First-principles data

Q: What does transition-state theory on optB88-vdW//r²SCAN+rVV10 give for the reaction O-H* + Ru(EtCp)2 → O-Ru(EtCp)* + EtCpH (Ru(EtCp)2 = bis(ethylcyclopentadienyl)ruthenium) at a full inhibitor layer of butanethiol (bound by BuSH + OH* → C4H9S* + H2O; 3.3 per nm²) on amorphous HfO<sub>2</sub> surface bearing 6.7 OH groups per nm² (1.19 nm² surface unit cell, gas-phase pressure of 10 Pa) (remark: not checked against measurements; from a constrained structure, not a true saddle; one patch of a glass that a learned potential made; with estimated vibrations)?
A: The Arrhenius activation energy of the surface reaction starting from the adsorbed state at 250 °C is 1.62 eV, the log10 of the rate constant from the adsorbed state in s⁻¹ at 250 °C is -3.1, the log10 of the reverse rate constant in s⁻¹ at 250 °C is 8.6 and the decadic logarithm of the reaction probability per incident molecule at 250 °C is -12.5.

Q: What does transition-state theory on r²SCAN+rVV10 give for the reaction O-H* + TiI4 → O-TiI3* + HI on amorphous SiO<sub>2</sub> surface bearing 4.1 OH groups per nm² (1.45 nm² surface unit cell, gas-phase pressure of 10 Pa) (remark: this method missed its lab check on sticking probabilities; a lower path may exist; one patch of a glass that a learned potential made; the slab has a lower form)?
A: The Arrhenius activation energy of the surface reaction starting from the adsorbed state at 250 °C is 0.34 eV, the log10(A / s⁻¹) for the reaction from the adsorbed state at 250 °C is 12.3, the log10 of the rate constant from the adsorbed state in s⁻¹ at 250 °C is 9.0, the log10 of the reverse rate constant in s⁻¹ at 250 °C is 7.2 and the decadic logarithm of the reaction probability per incident molecule at 250 °C is -2.6.

Task: estimate the transition-state theory on optB88-vdW//r²SCAN+rVV10 result for the reaction Hf(MeCp)2Me(OMe) → C14H19HfO* + H* (by C-H scission; Hf(MeCp)2Me(OMe) = methoxo(methyl)bis(methylcyclopentadienyl)hafnium) at a full inhibitor layer of acetylacetone (enol) (bound by Hacac → C5H7O2* + ½ H2; 2.7 per nm²) on bare W(110) (1.48 nm² cell, gas at 10 Pa) (remark: not checked against measurements; an unconfirmed saddle; with estimated vibrations).
Answer: Arrhenius activation energy of the surface reaction starting from the adsorbed state at 250 °C 1.72 eV, log10 of the rate constant from the adsorbed state in s⁻¹ at 250 °C -5.9, log10 of the reverse rate constant in s⁻¹ at 250 °C 5.7 and decadic logarithm of the reaction probability per incident molecule at 250 °C -16.3

Q: What does transition-state theory on optB88-vdW//r²SCAN+rVV10 give for the reaction O-H* + Ru(EtCp)(NC4H4) → O-Ru(EtCp)* + pyrrole (Ru(EtCp)(NC4H4) = (ethylcyclopentadienyl)(pyrrolyl)ruthenium) on β-phase Si<sub>3</sub>N<sub>4</sub>(0001) covered by 6.0 OH and 6.0 NH per nm² (1.50 nm² surface unit cell, gas-phase pressure of 10 Pa) (remark: r2SCAN+rVV10 missed its lab check on sticking probabilities; the slab has a lower form)?
A: The Arrhenius activation energy of the surface reaction starting from the adsorbed state at 250 °C is 1.08 eV, the log10 of the rate constant from the adsorbed state in s⁻¹ at 250 °C is 2.7, the log10 of the reverse rate constant in s⁻¹ at 250 °C is 9.8 and the decadic logarithm of the reaction probability per incident molecule at 250 °C is -6.6.

Task: estimate the transition-state theory on optB88-vdW//r²SCAN+rVV10 result for the reaction HfCp2Cl2 → Hf(C5H5)Cl2* + C5H5* (HfCp2Cl2 = dichlorobis(cyclopentadienyl)hafnium) on bare TiN(100) (1.16 nm² cell, gas at 10 Pa) (remark: r2SCAN+rVV10 missed its lab check on sticking probabilities; the path was followed in a higher electronic state).
Answer: Arrhenius activation energy of the surface reaction starting from the adsorbed state at 250 °C 1.04 eV, log10 of the rate constant from the adsorbed state in s⁻¹ at 250 °C 2.6, log10 of the reverse rate constant in s⁻¹ at 250 °C -6.5 and decadic logarithm of the reaction probability per incident molecule at 250 °C -3.5

Q: What does transition-state theory on optB88-vdW//r²SCAN+rVV10 give for the reaction O-H* + InCp → O-In* + CpH (InCp = (cyclopentadienyl)indium) on amorphous Al2O3 with 7.2 OH per nm² (1.11 nm² cell, gas at 10 Pa) (remark: r2SCAN+rVV10 missed its lab check on sticking probabilities; one patch of a glass that a learned potential made; the adsorbed molecule has a nearly broken bond; the slab has a lower form)?
A: The Arrhenius activation energy of the surface reaction starting from the adsorbed state at 250 °C is 0.69 eV and the log10 of the rate constant from the adsorbed state in s⁻¹ at 250 °C is 6.5.

Task: estimate the transition-state theory on r²SCAN+rVV10 result for the reaction Hf(NMe2)4 → C8H23HfN4* + H* (by C-H scission; Hf(NMe2)4 = tetrakis(dimethylamido)hafnium) at a full inhibitor layer of benzenethiol (bound by PhSH → C6H5* + S* + ½ H2; 1.9 per nm²), less one molecule per cell, on bare Ru(0001) (1.57 nm² cell, gas at 10 Pa) (remark: not checked against measurements; with estimated vibrations).
Answer: Arrhenius activation energy of the surface reaction starting from the adsorbed state at 250 °C 0.49 eV, log10(A / s⁻¹) for the reaction from the adsorbed state at 250 °C 13.1, log10 of the rate constant from the adsorbed state in s⁻¹ at 250 °C 8.4, log10 of the reverse rate constant in s⁻¹ at 250 °C 3.5 and decadic logarithm of the reaction probability per incident molecule at 250 °C 0.0

Q: What does transition-state theory on optB88-vdW//r²SCAN+rVV10 give for the reaction [C4H9S]* + MoO2Cl2 → Cl* + [C4H9S]MoO2Cl at a full inhibitor layer of butanethiol (bound by BuSH + OH* → C4H9S* + H2O; 3.1 per nm²) on amorphous Ta<sub>2</sub>O<sub>5</sub> surface bearing 4.7 OH groups per nm² (1.27 nm² surface unit cell, gas-phase pressure of 10 Pa) (remark: not checked against measurements; an unconfirmed saddle; one patch of a glass that a learned potential made; the slab has a lower form; with estimated vibrations)?
A: The Arrhenius activation energy of the surface reaction starting from the adsorbed state at 400 °C is 0.49 eV, the log10 of the rate constant from the adsorbed state in s⁻¹ at 400 °C is 9.6, the log10 of the reverse rate constant in s⁻¹ at 400 °C is 7.2 and the decadic logarithm of the reaction probability per incident molecule at 400 °C is -2.5.

Q: What does transition-state theory on rev-vdW-DF2//r²SCAN+rVV10 give for the reaction aniline → NHPh* + H* (by N-H scission) on bare Cu(111) (0.88 nm² cell, gas at 10 Pa) (remark: this method missed its lab check on sticking probabilities)?
A: The Arrhenius activation energy of the surface reaction starting from the adsorbed state at 250 °C is 1.15 eV, the log10 of the rate constant from the adsorbed state in s⁻¹ at 250 °C is 1.4, the log10 of the reverse rate constant in s⁻¹ at 250 °C is 5.9 and the decadic logarithm of the reaction probability per incident molecule at 250 °C is -8.5.

Q: What does transition-state theory on r²SCAN+rVV10 give for the reaction [C6H5N]H* + Mo(NMe2)4 → [C6H5N]Mo(NMe2)3* + HNMe2 (Mo(NMe2)4 = tetrakis(dimethylamido)molybdenum) at a full inhibitor layer of aniline (bound by aniline → C6H6N* + ½ H2; 2.6 per nm²), less one molecule per cell, on bare (110) face of molybdenum (1.54 nm² surface unit cell, gas-phase pressure of 10 Pa) (remark: not checked against measurements; an unconfirmed saddle; its electronic state is in doubt; with estimated vibrations)?
A: The Arrhenius activation energy of the surface reaction starting from the adsorbed state at 250 °C is 0.12 eV, the log10(A / s⁻¹) for the reaction from the adsorbed state at 250 °C is 9.4 and the log10 of the rate constant from the adsorbed state in s⁻¹ at 250 °C is 8.2.